the reaction CH3CH(CH2)NCHCNC(CH2)CH3* → CH3C(CH2)NCCHN* + CH3CHCH2* on Ni-terminated δ-Ni2Si(100) (axes b < a < c) by harmonic transition-state theory on RPBE//rev-vdW-DF2 → log10(k<sub>1</sub>/s⁻¹), forward step, T = 200 °C 3.6, log10(k<sub>1</sub>/s⁻¹), forward step, T = 300 °C 5.5, log10(k<sub>1</sub>/s⁻¹), forward step, T = 400 °C 6.9, log₁₀(k_−1/s⁻¹), reverse step, per site with θ = 1 for each reacting adsorbate, T = 300 °C -3.1